Computed values

## tetragonal Ti4Ni4In2BiSb [I-4, #82], under biaxial strain of -1.5% in the (001) plane
r2SCAN results
E(ε) − E(0): 6.423 meV atom⁻¹
mean in-plane stress σ∥ (positive = tensile): -4.011 GPa

## orthorhombic Al3NPAs [Imm2, #44], under uniaxial strain of +1% in the [010] direction
PBEsol results
E(ε) − E(0): 0.692 meV atom⁻¹
uniaxial normal stress (compression negative): 1.310 GPa

## CaGeO3 perovskite [Pnma, #62], under biaxial strain of -2.25% in the (100) plane
rigid-ion Morse (force field) results
E(ε) − E(0): 15.28 meV atom⁻¹
mean in-plane stress σ∥ (positive = tensile): -10.65 GPa

## orthorhombic CsCuSe [Cmcm, #63], under uniaxial strain of -2.4% in the [100] direction
r2SCAN results
E(ε) − E(0): 1.139 meV atom⁻¹
uniaxial normal stress (compression negative): -0.409 GPa